Calculated properties

gas-phase dissociative electron attachment e⁻ + YCl2(NEt2) → YCl(NEt2) + Cl⁻ by ωB97M-V//ωB97X-D3(BJ) (remark: not checked against measurements) -> thermochemical threshold energy at 0 K 1.87 eV
Al diffusion along the coincidence-site-lattice interface between Cu(111) and Ru(0001), commensurate 13:12 supercell, rotated 16.1°, with Ru strained -2.7%/-2.7% by RPBE (remark: the same calculation in r2SCAN missed its lab check; an idealized interface) -> energy of the substitutional Al above the most stable state of Al there 0.00 eV, energy of the pair of substitutional Al and a vacancy on Cu sites above the most stable state of Al there 0.72 eV, energy of the Al interstitial or interstitialcy above the most stable state of Al there 1.68 eV
amorphous Si3N4 at surface coverages of 4.3 nm⁻² for NH2 and 4.3 nm⁻² for NH, band of the twist of NH2 bonded to Hf and Si (one mode per cell) at the reacting site after the step N-H* + HfCl4 → N-HfCl3* + HCl, A_cell = 1.2 nm² by PBEsol (remark: not checked against measurements; one small patch, and a learned potential made the glass; the product may have lower forms) -> infrared intensity (per cell, field normal to the surface) 1.6 km/mol
gas-phase ligand exchange Ti(N(CH3)2)3Cp + Al(CH3)3 → Ti(N(CH3)2)2(CH3)Cp + Al(N(CH3)2)(CH3)2 by ωB97M-V//ωB97X-D3(BJ) (remark: not checked against measurements) -> activation enthalpy at 298 K (from separated reactants, singlet path) -8.4 kJ/mol
4H-SiC, Ga dopant on a Si site next to a Cl dopant on a C site (Ga_Si–Cl_C), 4H polytype, charge +1, spin 1/2, on the hexagonal site of C and the hexagonal site of Si, about Cs symmetry, nucleus: C with 4 Si at 1.83 to 1.91 Å, 1.83 Å from the atom with the most spin by HSE06 -> isotropic ¹³C hyperfine coupling a 27.4 MHz, axial ¹³C hyperfine coupling b (A∥ = a + 2b) 1.64 MHz, net spin on the atom (in its Voronoi cell) 0.029 electrons, net s spin on the atom (in its PAW sphere) 0.004 electrons, net p spin on the atom (in its PAW sphere) 0.003 electrons
baddeleyite (ZrO2), vacancy on the O sublattice next to a Ta dopant on a Zr site (V_O–Ta_Zr), charge +1, on the O site with 4 Zr at 2.15 to 2.27 Å, atom: O with 1 Ta at 1.94 Å and 2 Zr at 2.15 to 2.18 Å, 1.9 Å from the defect by r2SCAN ΔSCF (remark: such values missed their lab check) -> core-level O 1s binding-energy shift (relative to the same site in the perfect crystal) 0.59 eV, core-level O 1s binding-energy shift (relative to the mean over O's sites in the perfect crystal) 0.36 eV, initial-state part of the O 1s shift (relative to the same site in the perfect crystal) 0.77 eV, final-state (screening) part of the O 1s shift (relative to the same site in the perfect crystal) -0.18 eV
gaseous ZrCl3(OCH2CF3), name: trichloro(2,2,2-trifluoroethoxo)zirconium by G0W0@ωB97X-D3(BJ)//ωB97X-D3(BJ) (remark: not checked against measurements) -> binding energy of occupied level 19 (counted from the highest, with levels of like energy grouped) 25.3 eV, binding energy of occupied level 20 (counted from the highest, with levels of like energy grouped) 31.8 eV, binding energy of occupied level 21 (counted from the highest, with levels of like energy grouped) 38.6 eV, binding energy of occupied level 22 (counted from the highest, with levels of like energy grouped) 38.8 eV, binding energy of occupied level 23 (counted from the highest, with levels of like energy grouped) 39.4 eV
aqueous Sn(OH)3-OSn(OH)3 + H3PO4 reaction (Sn–O cleavage, SnO2 cluster model), 1 supplementary explicit water, [etchant] 1 mol/L, the new group coordinating to the metal as the first step by ωB97M-V/SMD//B3LYP-D4 (remark: this method missed its lab check; the change with temperature is unreliable; rough, as its top isn't a saddle; the metal has fewer neighbors than in many solids, so may react far more easily than its film; the metal may hold too few waters; ωB97M-V's barriers on metals are below measured ones; forms with a further bridge, which can be much lower, were left out) -> Gibbs energy barrier at 80 °C (largest rise from the reactants or any minimum reached first, even off the path) 48.5 kJ/mol, log10 of the Eyring rate per bond in s⁻¹ (80 °C, 1 mol/L of etchant) 5.7, Gibbs energy barrier at 160 °C (largest rise from the reactants or any minimum reached first, even off the path) 48.9 kJ/mol, log10 of the Eyring rate per bond in s⁻¹ (160 °C, 1 mol/L of etchant) 7.1
CaMgSi2O6 (amorphous), reaction Ca-O + NH3 → Ca-NH2 + H-O of one molecule with one Ca-O bond, for cleavage of one typical Ca–O bond of length 2.41 Å, Ca center bound to 7 O, departing O bound to 1 Si and 3 Ca, angles at O of 98°, 101° and 161° to the bond by PBE0-D3(BJ) on r2SCAN+rVV10 geometries (remark: barely checked against measurements; a learned potential made the glass; other bonds change too; probably about 0.2 eV too low, to judge by coupled cluster on molecules; the search is unsure in glasses with a metal; the attacked bond doesn't fully break; includes a lasting rearrangement of the glass) -> transition-state energy (relative to the free gas and the empty glass) 1.44 eV
Al(N(CH3)2)* dissociating to Al* + N(CH3)2* on RuAl(110) terminated by both Al and Ru by rev-vdW-DF2 (remark: this method missed its lab check) -> activation barrier from the adsorbed reactant 0.77 eV
amorphous gallium-zinc oxide (1:2 Ga:Zn), O atom (bonded to 1 Ga and 2 Zn at 1.82 to 1.92 Å), quenched structure 4, no defects by HSE06 on r2SCAN geometries (remark: such values missed their lab check; a learned potential made the glass) -> quadrupole coupling C_Q of ¹⁷O 5.84 MHz
polar orthorhombic (Pca21) ZrO2 with Al on 12.5% of the cation sites and compensating vacancies on 3.12% of the O sites, Zr28Al4O62 SQS supercell, one configuration, matched to the polar phase's (001) plane at 0% biaxial strain, own lowest-energy orientation by LDA (remark: not checked against measurements; the best-oriented polar phase is strongly distorted) -> energy relative to the monoclinic film 21.7 meV per formula unit